DFT results

We ran CCSD(T)//ωB97X-D3(BJ) on gaseous Ga(NH2)3 (name: triamidogallium) and found that its vertical IE is 9.30 eV.

We ran rev-vdW-DF2//r²SCAN+rVV10 on the reaction Ru(tmm)(CO)2* + H2 → RuH(CO)2(tmm·H)* (and then RuC6H8O2 leaves to the gas) on AlN(0001), with NH2 on three in four of the top Al atoms and NH3 on the rest, carrying the product of Ru(tmm)(CO)3 → Ru(tmm)(CO)2* + CO (1.00 nm² surface unit cell) (remark: not checked against measurements; the polar slab has an unscreened field; the precursor's own reaction is doubtful) and found that its energy of the adsorbed products relative to the separated reactants, with surface annealing is -0.53 eV, its ΔE, separated reactants → separated products, annealed surface is -0.01 eV and its E_des of the gaseous product is 0.52 eV.

We ran RPBE//rev-vdW-DF2 on the reaction N2H4* + F* → NH2NH* + HF* on Mo(110) precovered with 10.7 F per nm² (1.12 nm² cell) (remark: the layer has a lower arrangement that the search missed; the layer rearranges into a higher form than its reference, and a lower one may exist) and found that its difference in gas-referenced transition-state energy between the covered and clean surfaces (covered − clean) is 0.44 eV.

When a 5-layer stack of WSe2 in AbA CaC AbA BaB AcA stacking (stacking listed bottom to top, anions in uppercase) is calculated with DFT (LDA) (remark: not checked against measurements; the LDA lacks long-range dispersion), the layer-layer binding energy per vdW interface is 12.68 meV Å⁻².

When the gas-phase dissociative ionization e⁻ + AlH3(NMe3) → AlH2(NMe3) + H⁺ + 2 e⁻ is calculated with ωB97M-V//ωB97X-D3(BJ) (remark: not checked against measurements), the 0 K thermochemical threshold energy is 17.32 eV.

When an O atom (neighbours Ga at 1.90 Å (which has 4 O), Ga at 2.06 Å (5 O), In at 2.17 Å (5 O), In at 2.27 Å (5 O); 3.26 Å from the defect) at an O vacancy (charge +2; the missing O was bonded to 1 In, 1 Ga and 2 Zn; nearest metals Zn at 2.1 Å, Zn at 2.2 Å, Ga at 2.2 Å, In at 2.3 Å and Ga at 2.9 Å) in melt-quenched amorphous InGaZnO4 (quench rate 3 K/ps) (spectral broadening 1 eV, measured ZnO peak used as the energy calibration standard) is calculated with r²SCAN with half a core hole (remark: such values missed their lab check; a learned potential made the glass), the photon energy at which the O K-edge absorption cross section first reaches 0.25 Mb is 532.10 eV, the spectral centroid E_c of the oxygen K-edge absorption in the range 528 to 548 eV is 538.86 eV, the E_peak (O K-edge XAS, peak 1 of 3) is 533.8 eV, the O K-edge absorption peak energy (2nd of 3 peaks) is 537.3 eV and the O K-edge XAS peak energy E_peak (3rd of 3) is 545.5 eV.

When the etch reaction SnF4(s) + HCl(g) → SnF3Cl(g) + HF(g) of SnF4 bulk (I4/mmm) is calculated with ωB97M-V//r²SCAN+rVV10 (remark: only r2SCAN+rVV10 has a lab check's verdict), the overall reaction energy per removed atom is 1.52 eV.

When W–O bond cleavage in WO2(OH)-OWO2OH (WO3 cluster model) by two HF molecules in aqueous solution (3 more waters included explicitly, 1 mol dm⁻³ etchant with its components already associated, metal first takes up the new ligand) is calculated with LC-ωPBE-D3(BJ)/SMD//B3LYP-D4 (remark: this method missed its lab check; no saddle was found, so a constrained structure stands in for it; includes the metal's uptake of water; the metal may hold too few waters; forms with a further bridge, which can be much lower, were left out), the ΔG(TS3, W–O cleavage) vs. separated reactants at 25 °C is 3.3 kJ mol⁻¹.

We ran rev-vdW-DF2 on the reaction Ru(EtCp)(dmpd)* → Ru(dmpd)* + (EtCp)* on Ru(10-15) (dmpd: 2,4-dimethylpentadienyl) (remark: this method puts whole depositions too far uphill) and found that its ΔE_rxn (species adsorbed separately) is -1.84 eV.

When one yttrium atom on a free-standing, defect-free graphene sheet is calculated with rev-vdW-DF2 on r²SCAN+rVV10 geometries (remark: the same calculation in r2SCAN+rVV10 missed its lab check), the E_b at the lowest-energy site, relative to the free atom (positive = bound) is 1.70 eV and the saddle-point energy for passing through, measured from the free-atom limit is 6.76 eV.

We ran ωB97M-V//ωB97X-D3(BJ) on the gas-phase dissociation Ru(MeCp)(NH2)⁻ → Ru(MeCp)⁻ + NH2 (remark: not checked against measurements; a ground state's spin is unsure) and found that its energy change on dissociation at 0 K is 3.77 eV.

We ran r²SCAN+rVV10 on the reaction Zn(NMe2)* + F* → Zn vacancy + ZnF(NMe2)(g) at a top Zn atom (originally bonded to 5 F) on (110) ZnF2 surface (surface unit cell of 1.65 nm²) (remark: not checked against measurements) and found that its energy required for desorption of the etch product is 3.63 eV.

When an O atom (bonded to 1 In and 3 Zn; 3.09 Å from the defect) at an O vacancy holding one H (charge +1; as H on metal; the missing O was bonded to 1 In and 3 Zn; nearest metals Zn at 1.7 Å, In at 2.1 Å, Zn at 2.2 Å, Zn at 2.5 Å and Zn at 3.1 Å) in amorphous In-Zn oxide (In:Zn = 1:3) is calculated with DFT-r2SCAN (remark: such values missed their lab check; a learned potential made the glass), the ¹⁷O quadrupolar coupling constant C_Q is 2.24 MHz and the EFG asymmetry parameter η is 0.72.

When α-cristobalite SiO2(101) (4.9 single silanols per nm²) with adsorbed Co(CO)3(NO) (non-dissociative adsorption, θ = 0.61 nm⁻²) is calculated with r²SCAN+rVV10 (remark: this method missed its lab check), the electronic adsorption energy ΔE_ads, exothermic negative is -0.53 eV.

When the gas-phase dissociative electron attachment e⁻ + SbCl2(NHMe) → SbCl(NHMe) + Cl⁻ is calculated with PBE0-D3(BJ)//ωB97X-D3(BJ) (remark: not checked against measurements), the 0 K thermochemical threshold energy is -0.03 eV.

We ran r²SCAN+rVV10//rev-vdW-DF2 on C2H5_ads → CH3_ads + CH2_ads on ScSi(010) (Sc/Si-term., c < a < b) (remark: not checked against measurements; the program warned about an electronic state) and found that its ΔE_rxn (species adsorbed separately) is 0.62 eV.

We ran HSE06-D3(BJ)//r²SCAN+rVV10 on the reaction Si2H6(g) → SiH3* + SiH3* (dissociative adsorption; SiH3 goes to the Si atom and SiH3 to the Ga atom) at the two atoms of one dimer (bare Si and bare Ga) on otherwise H-covered Si(001)-2×1 (2.36 nm² cell) (remark: not checked against measurements; its electronic state is in doubt) and found that its E(product) − E(separated reactants) is -1.33 eV.

When a near-interface O vacancy in the nitrided SiO2/4H-SiC system on the polar (0001) and (000-1) faces (0.4 Å into the amorphous SiO2 from interface 1, the Si face, (0001), of 4H-SiC against nitrided SiO2, total charge 0, reaction: Si-Si + H2 → Si-H + H-Si) is calculated with DFT-r2SCAN (remark: one path at one site in one model; may include a change elsewhere in the stack; only H's modes are counted; not checked against measurements), the zero-point energy contribution to the forward reaction barrier for hydrogen (¹H) is 0.039 eV, the ΔZPE of the forward barrier for D is 0.027 eV, the ZPE correction to the reverse activation energy (H) is -0.103 eV, the zero-point energy correction to the reverse barrier for deuterium is -0.073 eV, the ZPE correction to ΔE_rxn with ordinary hydrogen (protium) is 0.141 eV and the change in reaction energy due to zero-point energy, deuterated is 0.100 eV.

When SiI4 adsorbed on Si-terminated Mo5Si3(110) is calculated with rev-vdW-DF2 (remark: this method missed its lab check on binding energies), the ΔG of adsorption at 200 °C and a pressure of 10 Pa, harmonic adsorbate model is -1.35 eV, the ΔG of adsorption at 300 °C and a pressure of 10 Pa, harmonic adsorbate model is -1.08 eV and the ΔG of adsorption at 400 °C and a pressure of 10 Pa, harmonic adsorbate model is -0.81 eV.

We ran rev-vdW-DF2 on ethanethiol on the clean Cu(111) surface (non-dissociative adsorption, θ = 1.14 nm⁻²) (remark: the same calculation in r2SCAN+rVV10 missed its lab check) and found that its electronic adsorption energy ΔE_ads, exothermic negative is -0.76 eV.

We ran DFT-PBEsol on complex of one Si atom on an Zr site and one Zr vacancy in Zr2Si (I4/mcm) (remark: the same calculation in r2SCAN missed its lab check on diffusion in compounds; its lowest form is Si vacancy plus 2 × Si on Zr's site; a lower path may exist) and found that its migration barrier in the basal plane is 2.14 eV, its basal-plane diffusion activation energy Q, E_f + E_m, stoichiometric composition at 300 °C is 7.80 eV, its activation energy for basal migration, measured from the lowest-lying metastable configuration on the path is 1.93 eV, its E_m along c is 1.60 eV, its Q∥c (formation plus migration), stoichiometric crystal at 300 °C is 7.25 eV and its migration barrier along the c axis relative to the lowest metastable state on the path is 1.39 eV.

When the aqueous cleavage of the Si-N bond of Si(NH2)3-NH2 (a cluster model of silicon nitride) by H2O2 (keeping its O-O bond) (3 additional explicit water molecules, 1 M etchant, associative mechanism) is calculated with ωB97M-V/C-PCM//B3LYP-D4 (remark: this method missed its lab check; ωB97M-V's Si-N barriers are far below those from measured etch rates), the Gibbs energy of activation at 25 °C taken as the largest increase from the reactants or any preceding minimum is 57.5 kJ mol⁻¹ and the common logarithm of the transition-state theory (TST) rate per bond per second in 1 molar etchant at 25 °C is 2.7.

We ran r²SCAN+rVV10 on the reaction Si3H8(g) + H* → Si2H5* + SiH4(g) (exchange with a surface group; the molecule's Si atom gives one of its own H atoms to the leaving group, and takes the surface's) at a surface Si atom that is rebonded to a step on Si(001)-(2×1)-H surface with SB steps (rebonded) (surface cell area 4.73 nm²) and found that its lower-bound estimate of the transition structure's imaginary frequency is 102 cm^-1.

When a surface Al atom (bonded to 3 O, and to C of the adsorbate; 0.2 Å above the adsorbate-free surface's top heavy atom) beside intact adsorbed CO on clean α-Al2O3(0001) (adsorbed at a surface density of 0.73 × 10¹⁴ per cm²) is calculated with r²SCAN on r²SCAN+rVV10 geometries, the net Bader charge of the aluminum atom in the ground state is 2.46 e and the Bader charge of Al with the core hole (hole charge included) is 2.93 e.

We ran rev-vdW-DF2 on SiH2I2 adsorbed on Si-terminated MnP-type RhSi(011) (axes b < a < c) (remark: this method missed its lab check; some starts fell apart, so it may be short-lived) and found that its adsorbate binding energy (negative = attractive) is -0.77 eV and its energy of formation from HI(g), SiH4(g) and H2(g) is -2.11 eV.

When a nearest-neighbor P(Ge)–V(Si) pair in zincblende Si0.5Ge0.5 (an ordered alloy, charge -1, spin 1, about C3v symmetry, nucleus: Ge with 4 Si at 2.40 to 2.41 Å, 4.09 Å from the atom with the most spin, mean of 3 alike) is calculated with DFT-HSE06 (remark: the ground state is unsure; the isotropic part lacks core polarization), the isotropic hyperfine coupling A_iso of the ⁷³Ge nucleus is -4.09 MHz and the ⁷³Ge dipolar hyperfine constant T (A∥ = a_iso + 2T) is -0.75 MHz.

We ran HSE06 on r²SCAN geometries on an O atom (bonded to 1 In and 2 Zn at 1.92 to 2.04 Å) in a-In–Ga–Zn–O with cation ratio In:Ga:Zn = 4:1:1 (non-defective cell, melt-quench realization 3) (remark: such values missed their lab check; a learned potential made the glass; the sign means little, as η is near 1) and found that its ¹⁷O quadrupolar coupling constant C_Q is -4.24 MHz.

We ran DFT-r2SCAN on polar orthorhombic (Pca21) Hf0.75Zr0.25O2 (stress-free, one quasi-random Hf24Zr8O64 cell, uniform polarization reversal with the polar and spacer layers swapping roles) (remark: the same calculation in r2SCAN+rVV10 missed its lab check; another path to the same state is lower; real films switch at far lower fields) and found that its forward intrinsic coercive field (maximum-slope estimate from the switching path) is 15.0 MV/cm and its intrinsic switching field from the maximum slope of the energy path, backward is 15.1 MV/cm.

When the reaction MoOF3* + H2 → MoHF3(OH)* on amorphous TiO2 surface of 4.1 OH/nm² carrying the O-MoOF3* product of the MoOF4 step O-H* + MoOF4 → O-MoOF3* + HF (1.46 nm² surface unit cell, gas-phase pressure of 10 Pa) is calculated with transition-state theory on ωB97M-V//r²SCAN+rVV10 (remark: not checked against measurements; one patch of a glass that a learned potential made; the product can fall back, so it assumes a further step that takes 1 s; the reference surface relaxed to a lower form; with estimated vibrations), the log10(r_net / s⁻¹) per site at 150 °C, competing reactions neglected is -20.9, the log10(r_net / s⁻¹) per site at 250 °C, competing reactions neglected is -19.1, the log10(r_net / s⁻¹) per site at 350 °C, competing reactions neglected is -17.9 and the log10(r_net / s⁻¹) per site at 450 °C, competing reactions neglected is -17.1.

We ran PBEsol (partly with r²SCAN force constants) + T-matrix and Boltzmann transport on the W(Hf) defect in baddeleyite-type HfO2 (charge state +2, free-carrier scattering neglected, defect concentration 1 × 10²⁰ cm⁻³, directionally averaged) (remark: the same calculation in r2SCAN missed its lab check on dopants that give free carriers; the defect's scattering is probably a little low; the change in the bonds probably reaches beyond the atoms calculated; the host's anharmonic force constants fit less well than usual) and found that its κ_L at 200 K is 19.3 W/(m·K), its κ_L at 400 K is 9.01 W/(m·K) and its κ_L at 600 K is 6.10 W/(m·K).

We ran DFT-r2SCAN on diffusion of interstitial B in WSi2 (I4/mmm) (B adjacent to 2 Si and 2 W at the highest saddle of the three-dimensional diffusion path, with host Si shifted out of lattice positions) and found that its d_min(B-Si) is 1.79 Å, its d_min(B-W) is 2.08 Å, its off-center displacement of B from the vacancy at the nearest ideal Si site is 0.95 Å and its site-to-site distance d for the B jump is 2.39 Å.

When the reaction Ru(tmm)(CO)3 → Ru(tmm)(CO)2* + CO (Ru(tmm)(CO)3 = tricarbonyl(trimethylenemethane)ruthenium) at a full inhibitor layer of ethanol (bound by EtOH + OH* → C2H5O* + H2O; 4.7 per nm²) on amorphous Ta2O5 with 4.7 OH per nm² (1.27 nm² cell, gas at 10 Pa) is calculated with transition-state theory on HSE06-D3(BJ)//r²SCAN+rVV10 (remark: not checked against measurements; a surface atom is drawn up, over an unknown barrier; from a constrained structure, not a true saddle; one patch of a glass that a learned potential made; the final products' energy is unknown; the slab has a lower form; with estimated vibrations), the log10(r_net / s⁻¹) per site at 150 °C, competing reactions neglected is -39.9, the log10(r_net / s⁻¹) per site at 250 °C, competing reactions neglected is -32.5 and the log10(r_net / s⁻¹) per site at 350 °C, competing reactions neglected is -27.4.